Calculated properties

[HSE06] (001) IrSiTa surface (Pnma), 3.6 Å thick: density of electronic states g(E) within roughly 0.2 eV on either side of the Fermi level = 0.740 states/eV per atom
[OFR2] (001) AgZn4 surface (Immm), 13.6 Å thick: density of electronic states g(E) within roughly 0.2 eV on either side of the Fermi level = 0.308 states/eV per atom
[r²SCAN] (110) Mg2Ni2Sc3 surface (Cmmm), 3.6 Å thick: density of electronic states g(E) within roughly 0.2 eV on either side of the Fermi level = 0.965 states/eV per atom, spin polarization ratio near the Fermi energy = 26.12 %, largest on-site spin moment = 0.940 μ_B
[GAM] Ti8C3N2 (C2/m), (110) surface, 5.1 Å film: density of electronic states g(E) within roughly 0.2 eV on either side of the Fermi level = 1.126 states/eV per atom
[LDA] SrAl (R-3m), (11-20) surface, 6.7 Å film: density of electronic states g(E) within roughly 0.2 eV on either side of the Fermi level = 0.871 states/eV per atom
[PBEsol] AlCuMo2Ru4 (R-3m): density of electronic states g(E) within roughly 0.2 eV on either side of the Fermi level = 0.293 states/eV per atom, G_Hill = 95.04 GPa, E_Hill = 255.7 GPa, C11 = 423.1 GPa, C12 = 221.1 GPa, C13 = 186.2 GPa
[PBEsol] (10-11) Ir2Ni3 surface (R-3m), 9.1 Å thick: density of electronic states g(E) within roughly 0.2 eV on either side of the Fermi level = 1.744 states/eV per atom, spin polarization ratio near the Fermi energy = -19.64 %, largest on-site spin moment = 0.558 μ_B
[PBEsol] AuFe2Pt, thin (110)-oriented layer, ~8 Å thick, outermost Au replaced by Ag: density of electronic states g(E) within roughly 0.2 eV on either side of the Fermi level = 0.859 states/eV per atom, spin polarization ratio near the Fermi energy = -56.56 %, largest on-site spin moment = 2.995 μ_B